Calculated properties

With DFT (r2SCAN), we obtain for MnFePd3Ni3 (Amm2) a magnetic moment per atom of 1.30 Bohr magnetons per atom.